The etch step Cl2(g) → Cl (on a further Si) + Cl (on a further Si), with the surface's Si-Si and Si-Si parted, and Si-H formed (the first reaction of Cl2 near the Si-Si back bond of (*Si)SiCl3; once the site has reacted with 2 HCl) on Si(111):H with one H per top Si (1.15 nm^2 surface supercell) was studied in transition-state theory on HSE06-D3(BJ)//r2SCAN+rVV10 (remark: r2SCAN+rVV10 missed its lab check on barriers; another bond may react more easily; its electronic state is in doubt), where its common logarithm of the reaction frequency per free site in s⁻¹ at 25 °C, gas supplied at 1 Torr equals -10.1, its common logarithm of the reaction frequency per free site in s⁻¹ at 250 °C, gas supplied at 1 Torr equals -4.4, its common logarithm of the reaction frequency per free site in s⁻¹ at 600 °C, gas supplied at 1 Torr equals -1.1, its log10 of the rate constant (s⁻¹) from the adsorbed state at 25 °C equals -5.1, its log10 of the rate constant (s⁻¹) from the adsorbed state at 250 °C equals 2.4 and its log10 of the rate constant (s⁻¹) from the adsorbed state at 600 °C equals 6.4.
Within hybrid DFT (HSE06), V_Ga near the interface of pseudomorphic Al₀.₅Ga₀.₅N on GaN(0001) (Al₀.₅Ga₀.₅N side of interface 2, which is the N-polar (000-1) face of GaN, 1.0 Å in, 4 N nearest neighbours) (remark: one site in one model; the defect moves or rebonds away from this site) is found to have a total spin moment in charge state +4 of 1 Bohr magnetons, a shortest N-N distance across the vacancy in charge state +4 of 1.25 Å and a Hirshfeld spin population of the most spin-polarized atom, N, charge state +4 of 0.75 Bohr magnetons.
interstitial C at the Σ27 35.4° asymmetric GB (1 -4 1)/(-11 -4 5) in fcc Ir (ML-potential energy ranking 2 of 148 (1 = lowest energy), solute loading 1.06 atoms per nm²) was studied in LAK + Landauer transport (remark: the same calculation in r2SCAN missed its lab check on pure metals' clean boundaries), where its solute contribution to the specific grain boundary resistance equals 0.036 fΩ m², its resistance–area product (RA) equals 0.686 fΩ m², its R̄ (incident from (1 -4 1) grain) equals 58.2 %, its R̄ (incident from (-11 -4 5) grain) equals 57.5 % and its Landauer conductance divided by cross-sectional area equals 0.8439 ×10¹⁵ S/m².
An O atom (bonded to 3 In and 1 Ga at 2.08 to 2.27 Å) in amorphous oxide of In and Ga in the atomic ratio 2:1 (no defects, quench #6) was studied in HSE06 on r2SCAN geometries (remark: such values missed their lab check; a learned potential made the glass), where its ¹⁷O C_Q equals 2.21 MHz.
Within r2SCAN with a full core hole, an O atom (neighbours Zn at 1.83 Å (which has 3 O), Zn at 1.90 Å (4 O), Zn at 1.98 Å (4 O); 2.98 Å from the defect) at an O vacancy (charge +2; the missing O was bonded to 4 Zn; nearest metals Zn at 1.9 Å, Zn at 2.1 Å, Zn at 2.4 Å, Zn at 3.0 Å and Zn at 3.3 Å) in amorphous oxide of Ga and Zn in the atomic ratio 1:2 (broadening width 1 eV, energies corrected to reproduce the experimental peak in ZnO) (remark: not checked against measurements; a learned potential made the glass) is found to have a maximum cross-section σ_max of the 1st of 4 O K-edge absorption peaks of 0.97 Mb, a σ_peak (O K-edge, 2nd of 4 peaks) of 0.79 Mb, a maximum cross-section of the 3rd of 4 peaks in the O K-edge absorption spectrum of 0.61 Mb and an O K-edge absorption cross section at the 4th of 4 peaks of 0.45 Mb.
Within r2SCAN-D4//ωB97X-D3(BJ), an intermediate in the gas-phase ligand-exchange reaction MoI₄ + Zn(C₂H₅)₂ → Mo(C₂H₅)I₃ + Zn(C₂H₅)I (triplet, with both the old and the new bonds, off the path) (remark: not checked against measurements) is found to have a H(298 K) − ΣH(free reactants, 298 K) of -21.9 kJ mol⁻¹.
A surface Co atom (bonded to 9 Co, and to O of the adsorbate; 0.1 Å above the adsorbate-free surface's top heavy atom; one of 2 alike) beside the adsorbed product of the step OH* → O* + H* (earlier: OH is adsorbed alone) on clean Co(0001) (adsorbed at a surface density of 1.19 × 10¹⁴ per cm²) was studied in PBEsol ΔSCF on r2SCAN+rVV10 geometries (remark: the product may have lower forms; about the mean of a spin-split line), where its Co 2p3/2 core-level shift with respect to the substrate line equals 0.01 eV.
C on Si's site next to O on C's site in 4H-SiC [P63mc] (4H polytype, charge +1, Cs symmetry, local vibrational mode: the 3rd highest of 3, mostly of atoms other than the defect's C and O, in a phonon gap) was studied in DFT (r2SCAN), where its squared amplitude of the mode's normalized mass-weighted eigenvector on one C atom 1.57 Å from the defect's C equals 0.20, its mode KE fraction on C at 1.58 Å from the defect C (maximum over 2 such atoms) equals 0.12, its modal KE fraction (nearby C, maximum of 3 values) equals 0.10, its mode kinetic energy fraction on the 2nd-largest contributor of 3 nearby C atoms equals 0.10, its fractional contribution to the mode kinetic energy from the lesser contributor of 2 carbon atoms 1.58 Å from the defect's carbon equals 0.07 and its normalised kinetic energy distribution (KED) weight of the C atom contributing 3rd most to the mode out of 3 nearby equals 0.03.